Relaxed structures from a DFT study of these cases:
- a Si dangling bond (backed by three Si, a centre of the Pb family) with added F near the interface of Si2N2O on Si(001)
- a Si dangling bond (backed by three Si, a centre of the Pb family) near the interface of Si2N2O on Si(001)

They can include metastable forms and reference structures, such as a clean host or a free molecule. Learned potentials proposed many of the starting structures, and made any amorphous part.

A periodic cell (FH7N50O25Si161), relaxed in r2SCAN:
244
Lattice="11.5491 0 0 0 11.5491 0 -0.0578 0.2343 28.0609" pbc="T T T"
O 7.373 7.461 0.1
N 11.335 0.233 0.176
N 3.512 3.334 0.358
Si 9.5 3.912 0.712
Si 6.548 11.481 0.667
Si 1.39 0.335 0.899
Si 5.111 3.697 0.923
Si 5.91 7.624 0.862
Si 1.373 7.767 0.906
Si 9.706 0.101 0.984
Si 10.483 7.81 0.988
Si 2.085 4.023 1.137
Si 1.902 9.809 2.039
Si 5.818 1.808 2.105
Si 9.623 5.873 2.073
Si 5.969 9.643 2.092
Si 9.526 2.068 2.248
Si 5.589 5.71 2.186
Si 9.758 9.678 2.248
Si 1.675 2.092 2.414
Si 1.923 5.981 2.365
Si 7.646 5.82 3.445
Si 3.902 9.763 3.373
Si 3.809 1.925 3.486
Si 7.624 1.998 3.591
Si 11.471 5.782 3.594
Si 7.787 9.626 3.568
Si 0.091 9.757 3.611
Si 11.359 2.054 3.74
Si 3.827 5.936 3.688
Si 7.693 0.041 4.909
Si 3.825 0.052 4.882
Si 3.829 3.892 4.871
Si 7.664 3.947 4.899
Si 7.676 7.712 4.91
Si 11.523 7.776 4.908
Si 3.861 7.905 4.911
Si 11.505 0.086 5.008
Si 11.468 3.958 5.049
Si 1.918 0.085 6.291
Si 5.75 0.074 6.256
Si 9.571 0.058 6.332
Si 1.92 3.912 6.271
Si 9.533 3.949 6.339
Si 5.734 3.954 6.256
Si 1.911 7.802 6.259
Si 5.761 7.816 6.298
Si 9.595 7.763 6.293
Si 1.908 2.011 7.648
Si 5.747 2.023 7.612
Si 1.918 5.854 7.604
Si 5.719 5.862 7.645
Si 1.882 9.711 7.648
Si 9.568 2.007 7.665
Si 9.572 5.858 7.688
Si 5.75 9.738 7.663
Si 9.564 9.689 7.682
Si 3.828 2.042 8.995
Si 7.643 2.023 9.015
Si 11.515 2.015 8.995
Si -0.007 5.822 8.981
Si 3.792 5.86 9.009
Si 7.638 5.86 9.033
Si 3.81 9.732 9.012
Si 11.515 9.705 9.018
Si 7.645 9.739 9.054
Si -0.014 7.742 10.326
Si 3.806 7.79 10.35
Si 3.805 0.137 10.36
Si 7.642 0.135 10.409
Si 11.512 0.107 10.362
Si 3.769 3.945 10.393
Si 7.642 3.924 10.408
Si 11.517 3.918 10.392
Si 7.634 7.791 10.37
Si 9.597 0.124 11.729
Si 1.886 0.173 11.73
Si 5.684 3.949 11.744
Si 1.889 7.79 11.709
Si 5.711 7.767 11.723
Si 9.603 7.76 11.655
Si 5.696 0.147 11.757
Si 1.858 3.914 11.815
Si 9.591 3.912 11.766
Si 5.688 9.716 13.014
Si 9.622 9.689 12.975
Si 1.858 9.768 12.99
Si 1.907 5.889 13.111
Si 5.737 5.85 13.119
Si 9.561 5.881 13.063
Si 9.616 1.996 13.18
Si 5.612 2.077 13.161
Si 1.836 2.006 13.266
Si 7.678 9.597 14.246
Si 3.747 9.703 14.342
Si 7.6 2.024 14.389
Si 11.483 6.026 14.386
Si 11.51 9.873 14.36
Si 3.837 5.803 14.503
Si 7.671 5.822 14.484
Si 3.744 2.003 14.696
Si 11.473 2.043 14.72
Si 7.379 11.507 15.489
Si 3.765 7.797 15.713
Si -0.028 8.007 15.694
Si 0.027 4.212 15.821
Si 7.609 7.794 15.762
Si 7.787 3.891 15.866
Si 3.726 11.454 15.897
Si 3.809 4.007 16.086
Si 11.425 11.534 16.064
O 8.465 0.299 16.672
Si 5.71 10.662 16.871
Si 9.572 8.211 16.961
Si 1.859 7.867 17.089
Si 5.631 8.158 17.06
Si 5.903 3.649 17.227
Si 9.756 4.335 17.277
Si 1.816 4.643 17.33
Si 1.829 11.111 17.267
Si 9.584 11.234 17.683
N 1.704 6.301 18.033
N 1.913 9.446 17.986
F 10.203 2.97 18.109
N 9.154 9.547 18.142
N 6.111 2.153 18.224
O 5.346 7.225 18.423
O 1.531 3.501 18.491
Si 9.787 6.517 18.499
N 1.958 0.655 18.615
N 6.357 4.649 18.63
Si 6.187 0.454 18.686
N 8.282 7.088 19.134
Si 9.008 1.289 19.411
Si 1.768 2.202 19.424
Si 5.553 5.942 19.425
Si 6.713 3.191 19.474
Si 8.318 8.784 19.528
N 4.887 11.184 19.593
Si 3.349 0.329 19.71
Si 1.146 6.54 19.694
N 11.043 7.01 19.667
Si 1.67 9.446 19.692
N 7.544 0.413 19.825
N 8.317 2.893 19.892
O 6.831 9.332 19.944
N 3.416 2.038 19.959
N 4.158 5.106 19.998
H 7.955 6.611 19.97
O 0.088 9.631 20.037
N 2.126 7.902 20.343
O 10.204 1.087 20.5
N 2.539 10.62 20.608
Si 4.177 3.386 20.663
Si 10.869 8.371 20.742
Si 5.536 9.992 20.749
O 5.77 3.067 20.816
N 1.389 5.289 20.78
O 6.293 6.461 20.841
N 0.861 2.471 20.947
N 9.246 8.731 20.986
Si 3.049 5.45 21.243
N 4.745 8.578 21.441
Si 7.533 0.317 21.555
Si 10.902 2.042 21.605
Si 8.489 3.215 21.595
O 10.092 3.469 21.751
Si 1.39 3.883 21.792
Si 3.095 8.116 21.813
N 3.111 3.857 21.88
H 7.745 4.409 21.983
N 6.059 11.131 21.972
Si 5.925 7.439 22.115
O 0.014 8.189 22.202
Si 2.444 10.769 22.282
N 8.739 10.956 22.332
N 8.074 1.752 22.452
N 3.077 6.565 22.517
Si 8.699 9.275 22.507
O 3.642 11.72 22.709
N 7.175 8.471 22.767
O 1.099 11.414 22.852
N 2.612 9.249 22.992
Si 5.164 0.319 23.206
N 10.78 1.418 23.234
Si 9.159 0.705 23.396
N 5.195 2.03 23.382
H 6.07 2.537 23.398
N 0.836 4.252 23.435
N 5.397 6.373 23.468
H 6.768 8.837 23.629
Si 11.12 8.066 23.758
Si 0.836 1.071 23.906
O 7.963 6.03 23.853
N 10.552 6.488 23.93
N 9.752 9.113 23.933
N 2.222 2.112 23.965
Si 3.792 5.963 23.996
Si 3.897 2.598 24.3
Si 11.339 5.091 24.418
N 3.515 4.305 24.45
Si 6.545 5.952 24.609
Si 2.215 9.354 24.647
Si 1.91 3.666 24.675
Si 9.227 5.929 24.813
N 5.423 11.345 24.805
N 0.897 8.214 24.857
N 8.537 11.561 24.898
N 9.895 4.341 25.01
H 1.808 10.691 24.954
H 5.224 10.4 25.109
O 6.555 4.453 25.224
Si 9.22 10.03 25.289
N 3.224 6.778 25.412
O 0.591 0.702 25.47
O 3.477 9.291 25.741
O 6.456 7.098 25.772
N 0.684 5.528 25.873
Si 1.528 6.977 25.88
N 4.141 2.065 25.971
Si 5.429 0.96 26.064
N 6.872 1.944 26.14
O 8.089 9.187 26.116
O 8.937 6.679 26.229
N 9.805 1.733 26.324
N 1.642 3.232 26.34
O 10.423 10.488 26.294
Si 8.269 0.974 26.361
Si 9.774 3.427 26.441
Si 10.99 0.475 26.551
Si 6.883 3.611 26.596
Si 7.719 7.695 26.601
Si 3.569 7.938 26.652
Si 2.955 2.428 27.147
Si 0.806 4.416 27.257
N 8.38 3.879 27.356
N 2.007 7.666 27.396
O 5.457 11.642 27.453
O 5.796 4.227 27.582
H 10.024 8.187 27.637
N 10.796 3.98 27.695
O 4.737 8.019 27.729
O 2.42 1.011 27.799
N 8.15 0.285 28.001

A periodic cell (FH7N50O25Si161), relaxed in r2SCAN:
244
Lattice="11.5491 0 0 0 11.5491 0 -0.0578 0.2343 28.0609" pbc="T T T"
O 7.354 7.478 0.111
N 11.32 0.229 0.169
N 3.495 3.33 0.361
Si 9.487 3.908 0.72
Si 6.533 11.482 0.673
Si 1.376 0.332 0.893
Si 5.095 3.697 0.923
Si 5.888 7.628 0.869
Si 1.361 7.766 0.913
Si 9.695 0.095 0.984
Si 10.475 7.805 0.996
Si 2.069 4.021 1.141
Si 1.895 9.807 2.041
Si 5.811 1.808 2.106
Si 9.619 5.867 2.081
Si 5.959 9.642 2.1
Si 5.582 5.707 2.188
Si 9.522 2.059 2.251
Si 9.754 9.673 2.253
Si 1.668 2.084 2.413
Si 1.919 5.978 2.368
Si 7.642 5.811 3.448
Si 3.895 9.755 3.379
Si 3.804 1.914 3.485
Si 7.621 1.986 3.592
Si 11.471 5.772 3.6
Si 7.783 9.615 3.571
Si 0.09 9.746 3.618
Si 11.356 2.038 3.743
Si 3.824 5.926 3.692
Si 3.827 0.043 4.886
Si 3.832 3.878 4.869
Si 7.67 3.934 4.897
Si 7.681 7.701 4.913
Si 11.532 7.763 4.919
Si 3.865 7.894 4.916
Si 7.697 11.578 4.912
Si 11.511 0.073 5.015
Si 11.474 3.943 5.05
Si 5.742 3.935 6.25
Si 1.926 0.068 6.298
Si 5.756 0.058 6.257
Si 1.927 3.891 6.271
Si 9.54 3.932 6.338
Si 9.603 7.746 6.299
Si 1.924 7.782 6.274
Si 5.768 7.8 6.301
Si 9.577 11.592 6.336
Si 5.762 2.007 7.61
Si 1.94 5.823 7.613
Si 5.736 5.838 7.638
Si 1.924 1.994 7.654
Si 9.581 1.992 7.668
Si 9.587 5.837 7.691
Si 1.9 9.694 7.659
Si 5.763 9.721 7.665
Si 9.577 9.673 7.686
Si -0.019 1.997 8.997
Si 3.85 2.02 8.996
Si 7.657 2.003 9.016
Si 0.012 5.797 8.983
Si 3.824 5.813 9.015
Si 7.65 5.83 9.029
Si -0.019 9.687 9.022
Si 3.833 9.709 9.024
Si 7.659 9.717 9.057
Si 0.007 7.717 10.323
Si 3.831 7.747 10.337
Si -0.015 0.091 10.365
Si 3.842 0.123 10.368
Si 7.662 0.116 10.41
Si -0.003 3.896 10.399
Si 3.821 3.901 10.421
Si 7.664 3.899 10.416
Si 7.647 7.76 10.361
Si 9.616 7.723 11.64
Si 9.617 0.103 11.728
Si 1.918 0.163 11.722
Si 5.728 7.713 11.715
Si 1.92 7.758 11.695
Si 5.732 0.12 11.778
Si 1.896 3.897 11.817
Si 5.739 3.874 11.797
Si 9.615 3.889 11.766
Si 9.632 9.652 12.947
Si 1.91 9.743 12.953
Si 5.698 9.665 12.989
Si 5.763 5.803 13.128
Si 1.928 5.872 13.115
Si 9.579 5.853 13.065
Si 9.66 1.978 13.181
Si 1.894 1.995 13.262
Si 5.726 2.003 13.261
Si 7.674 9.531 14.201
Si 3.775 9.699 14.341
Si 0.005 9.834 14.278
Si 11.498 6.004 14.39
Si 7.739 1.923 14.535
Si 3.858 5.802 14.508
Si 7.695 5.754 14.495
Si -0.027 2.035 14.691
Si 3.792 1.986 14.711
Si 7.665 11.348 15.592
Si 7.602 7.741 15.733
Si 3.767 7.803 15.72
Si -0.025 8.009 15.665
Si 0.031 4.193 15.837
Si 7.84 3.855 15.938
Si 3.796 11.444 15.912
Si 11.434 11.494 15.947
Si 3.816 4.01 16.082
Si 9.564 8.196 16.924
Si 5.847 10.702 16.898
Si 1.845 7.874 17.084
Si 5.636 8.19 17.056
Si 5.893 3.672 17.235
Si 9.361 11.09 17.172
Si 9.799 4.391 17.349
Si 1.82 4.653 17.333
Si 1.824 11.111 17.259
O 9.24 0.975 17.992
N 1.68 6.313 18.033
N 1.903 9.45 17.982
N 9.107 9.563 18.062
N 6.064 2.204 18.277
F 10.318 3.262 18.41
O 5.367 7.262 18.436
O 1.552 3.521 18.501
Si 9.799 6.557 18.498
H 7.549 6.767 18.529
N 1.929 0.664 18.604
N 6.302 4.709 18.628
Si 6.153 0.502 18.735
N 8.274 7.12 19.138
Si 1.726 2.208 19.423
Si 8.85 1.47 19.476
Si 6.629 3.276 19.518
Si 5.477 5.97 19.456
Si 8.281 8.817 19.499
N 4.853 11.209 19.603
Si 3.313 0.341 19.714
Si 1.112 6.562 19.69
N 11.017 7.061 19.659
Si 1.653 9.459 19.687
N 7.493 0.487 19.877
O 6.803 9.38 19.919
N 3.366 2.042 19.981
N 8.224 3.022 19.97
N 4.071 5.13 19.985
O 0.075 9.665 20.03
N 2.101 7.914 20.344
O 10.113 1.159 20.443
N 2.515 10.63 20.609
Si 4.099 3.41 20.669
Si 10.845 8.419 20.732
N 1.318 5.319 20.793
Si 5.506 10.009 20.751
N 0.8 2.488 20.934
O 5.694 3.142 20.854
O 6.221 6.459 20.851
N 9.223 8.782 20.942
Si 2.981 5.471 21.249
N 4.719 8.595 21.439
Si 7.492 0.338 21.589
Si 10.836 2.064 21.583
Si 8.427 3.273 21.684
O 10.04 3.494 21.782
Si 1.321 3.901 21.787
Si 3.072 8.13 21.815
N 3.038 3.878 21.88
N 6.024 11.135 21.987
H 7.686 4.44 22.139
Si 5.9 7.447 22.111
O -0.024 8.209 22.195
Si 2.414 10.777 22.284
N 8.709 10.973 22.338
N 8.034 1.771 22.487
N 3.047 6.58 22.522
Si 8.673 9.289 22.484
N 7.153 8.485 22.744
O 3.606 11.727 22.723
O 1.065 11.419 22.845
N 2.584 9.258 22.994
Si 5.128 0.322 23.218
N 10.745 1.422 23.21
Si 9.131 0.715 23.407
N 5.163 2.034 23.383
H 6.04 2.536 23.413
N 0.793 4.257 23.441
N 5.37 6.394 23.482
H 6.748 8.865 23.602
Si 11.091 8.077 23.754
Si 0.803 1.084 23.889
O 7.935 6.072 23.872
N 10.525 6.5 23.938
N 9.723 9.123 23.919
N 2.192 2.12 23.961
Si 3.767 5.973 23.998
Si 3.867 2.604 24.301
N 3.486 4.312 24.443
Si 11.306 5.102 24.428
Si 6.517 5.97 24.622
Si 1.881 3.672 24.669
Si 2.189 9.363 24.65
Si 9.2 5.947 24.825
N 5.397 11.351 24.816
N 0.87 8.222 24.855
N 8.512 11.567 24.905
N 9.86 4.355 25.018
H 1.782 10.701 24.956
H 5.206 10.406 25.121
O 6.543 4.465 25.227
Si 9.195 10.035 25.283
N 3.197 6.783 25.416
O 0.555 0.716 25.452
O 3.451 9.296 25.744
O 6.426 7.105 25.795
N 0.656 5.537 25.88
Si 1.501 6.985 25.882
N 4.118 2.072 25.971
Si 5.407 0.968 26.072
N 6.851 1.951 26.147
O 8.068 9.192 26.115
O 8.915 6.688 26.246
N 9.782 1.739 26.326
N 1.623 3.241 26.338
O 10.403 10.49 26.285
Si 8.247 0.979 26.368
Si 9.75 3.434 26.446
Si 10.967 0.478 26.544
Si 6.865 3.619 26.6
Si 7.696 7.705 26.612
Si 3.545 7.943 26.656
Si 2.933 2.432 27.145
Si 0.787 4.421 27.259
N 8.358 3.882 27.368
N 1.982 7.673 27.398
O 5.438 11.65 27.461
O 5.771 4.234 27.579
H 10.017 8.184 27.644
N 10.778 3.981 27.697
O 4.709 8.022 27.739
O 2.399 1.012 27.789
N 8.134 0.284 28.005

A periodic cell (FH7N50O25Si161), relaxed in r2SCAN:
244
Lattice="11.5491 0 0 0 11.5491 0 -0.0578 0.2343 28.0609" pbc="T T T"
O 7.359 7.463 0.097
N 11.324 0.233 0.163
N 3.502 3.33 0.358
Si 9.495 3.908 0.714
Si 6.54 11.482 0.667
Si 1.379 0.332 0.889
Si 5.102 3.695 0.918
Si 5.901 7.621 0.87
Si 1.368 7.761 0.908
Si 9.698 0.095 0.977
Si 10.477 7.8 0.992
Si 2.074 4.017 1.139
Si 1.893 9.804 2.038
Si 5.811 1.804 2.104
Si 9.617 5.862 2.081
Si 5.962 9.64 2.095
Si 9.519 2.057 2.248
Si 5.583 5.702 2.19
Si 9.752 9.67 2.247
Si 1.667 2.081 2.412
Si 1.917 5.972 2.368
Si 3.893 9.75 3.376
Si 3.801 1.909 3.486
Si 7.638 5.801 3.454
Si 7.618 1.981 3.593
Si 11.466 5.766 3.6
Si 7.78 9.612 3.571
Si 0.085 9.742 3.615
Si 11.352 2.034 3.741
Si 3.821 5.918 3.693
Si 3.821 3.87 4.875
Si 7.654 3.924 4.909
Si 7.67 7.696 4.914
Si 11.52 7.758 4.916
Si 3.855 7.888 4.915
Si 3.817 11.585 4.888
Si 7.684 11.574 4.916
Si 11.498 0.068 5.014
Si 11.461 3.937 5.052
Si 1.911 0.061 6.3
Si 1.912 3.884 6.275
Si 5.722 3.92 6.267
Si 9.527 3.924 6.344
Si 9.59 7.74 6.299
Si 1.909 7.776 6.271
Si 5.755 7.792 6.303
Si 5.741 11.6 6.265
Si 9.564 11.586 6.34
Si 5.73 1.99 7.636
Si 1.918 5.819 7.612
Si 5.713 5.833 7.646
Si 1.899 1.986 7.659
Si 9.56 1.983 7.677
Si 9.567 5.831 7.693
Si 1.879 9.685 7.66
Si 5.743 9.711 7.672
Si 9.558 9.665 7.689
Si 3.805 1.998 9.025
Si 7.636 1.993 9.029
Si 11.508 1.99 9.008
Si -0.01 5.792 8.986
Si 3.795 5.808 9.021
Si 7.63 5.824 9.033
Si 3.806 9.694 9.028
Si 11.509 9.677 9.027
Si 7.64 9.709 9.061
Si -0.019 7.709 10.332
Si 3.781 0.086 10.395
Si 7.636 0.102 10.422
Si 3.782 3.9 10.427
Si 7.638 3.895 10.422
Si 11.519 3.893 10.405
Si 3.795 7.739 10.351
Si 7.623 7.753 10.367
Si 11.505 11.628 10.372
Si 9.59 7.71 11.65
Si 1.883 7.741 11.718
Si 5.699 7.707 11.717
Si 9.596 11.644 11.743
Si 1.853 0.105 11.776
Si 5.689 0.119 11.771
Si 1.861 3.892 11.832
Si 5.703 3.879 11.792
Si 9.589 3.888 11.774
Si 9.599 9.637 12.96
Si 1.795 9.678 13.047
Si 5.636 9.667 12.978
Si 5.733 5.802 13.136
Si 9.551 5.849 13.083
Si 1.88 5.865 13.146
Si 5.691 2.007 13.244
Si 9.64 1.977 13.185
Si 1.872 1.978 13.258
Si 7.622 9.57 14.169
Si 3.722 9.7 14.347
Si 11.453 5.971 14.439
Si 11.424 9.704 14.435
Si 7.699 1.965 14.509
Si 7.664 5.746 14.506
Si 3.828 5.801 14.516
Si 3.772 1.999 14.706
Si 11.517 2.031 14.681
Si 7.628 11.395 15.55
Si 3.676 7.808 15.718
Si 7.47 7.778 15.673
Si 0.015 4.152 15.855
Si 11.318 7.858 15.905
Si 3.773 11.459 15.903
Si 11.433 11.511 15.947
Si 7.888 3.858 15.952
Si 3.82 4.012 16.093
Si 5.827 10.734 16.881
Si 5.551 8.224 17.027
Si 1.78 7.866 17.116
Si 9.24 8.216 17.119
Si 9.354 11.235 17.106
Si 5.927 3.684 17.219
Si 1.822 4.656 17.334
Si 1.819 11.119 17.268
Si 9.818 4.485 17.388
O 9.198 1.091 17.942
N 1.895 9.459 17.989
N 9.094 9.75 18.045
N 1.727 6.308 18.058
N 6.08 2.224 18.285
F 10.332 3.27 18.388
H 7.709 6.91 18.379
O 5.415 7.286 18.416
O 1.572 3.531 18.512
N 1.951 0.672 18.611
N 6.34 4.734 18.618
N 8.567 7.404 18.618
Si 6.176 0.523 18.723
Si 1.747 2.218 19.427
Si 5.519 5.996 19.436
Si 9.648 6.053 19.433
Si 8.866 1.507 19.46
Si 6.647 3.299 19.518
Si 8.351 9.003 19.464
N 11.072 7.149 19.637
N 4.884 11.223 19.598
Si 3.344 0.36 19.712
Si 1.138 6.593 19.694
Si 1.676 9.488 19.696
N 7.534 0.474 19.856
O 6.832 9.376 19.908
N 3.393 2.06 19.979
N 8.225 3.02 19.988
N 4.123 5.173 20.013
O 0.104 9.74 20.063
O 10.139 1.171 20.408
N 2.125 7.945 20.354
N 2.561 10.644 20.613
Si 4.122 3.431 20.67
Si 10.894 8.466 20.728
Si 5.528 10.02 20.741
N 1.332 5.338 20.791
O 6.357 6.524 20.776
N 0.823 2.495 20.936
O 5.714 3.167 20.857
N 9.234 8.758 20.913
Si 2.996 5.492 21.25
N 4.755 8.588 21.418
Si 7.525 0.341 21.572
Si 10.857 2.058 21.569
Si 8.449 3.281 21.689
O 10.063 3.483 21.792
Si 1.335 3.915 21.781
Si 3.104 8.146 21.816
N 3.053 3.896 21.872
N 6.057 11.138 21.979
Si 5.949 7.448 22.077
H 7.701 4.428 22.175
O -0.011 8.264 22.207
Si 2.455 10.792 22.286
N 8.748 10.969 22.311
N 8.061 1.764 22.479
N 3.057 6.598 22.525
Si 8.698 9.289 22.478
O 3.642 0.204 22.715
N 7.184 8.484 22.734
O 1.1 11.42 22.846
N 2.638 9.276 23.001
Si 5.164 0.336 23.211
N 10.769 1.409 23.195
Si 9.155 0.711 23.395
N 5.192 2.047 23.383
H 6.065 2.555 23.423
N 0.813 4.267 23.437
N 5.399 6.38 23.435
H 6.786 8.84 23.604
Si 11.112 8.094 23.762
Si 0.824 1.086 23.883
O 7.96 6.075 23.854
N 10.55 6.513 23.932
N 9.731 9.125 23.921
N 2.211 2.127 23.954
Si 3.79 5.98 23.986
Si 3.886 2.609 24.296
N 3.507 4.319 24.436
Si 11.328 5.112 24.424
Si 6.538 5.971 24.595
Si 1.9 3.68 24.662
Si 2.22 9.375 24.653
Si 9.221 5.957 24.813
N 5.421 11.357 24.808
N 0.897 8.235 24.853
N 8.523 11.569 24.89
N 9.88 4.365 25.01
H 1.813 10.714 24.959
H 5.227 10.411 25.109
O 6.559 4.474 25.218
Si 9.2 10.039 25.282
O 0.567 0.72 25.447
N 3.225 6.792 25.407
O 6.436 7.116 25.76
O 3.474 9.304 25.754
N 0.674 5.546 25.877
Si 1.525 6.991 25.875
N 4.128 2.074 25.966
Si 5.418 0.972 26.066
N 6.861 1.957 26.137
O 8.07 9.199 26.113
O 8.922 6.697 26.231
N 9.792 1.745 26.311
N 1.636 3.247 26.329
O 10.411 10.496 26.279
Si 8.257 0.984 26.356
Si 9.762 3.441 26.437
Si 10.977 0.484 26.536
Si 6.875 3.625 26.592
Si 7.698 7.707 26.597
Si 3.564 7.944 26.656
Si 2.941 2.433 27.14
Si 0.798 4.425 27.255
N 8.37 3.888 27.357
N 2.002 7.67 27.396
O 5.446 11.653 27.454
O 5.78 4.232 27.574
H 10.017 8.176 27.641
N 10.788 3.985 27.69
O 4.727 8.015 27.738
O 2.402 1.014 27.784
N 8.141 0.288 27.993
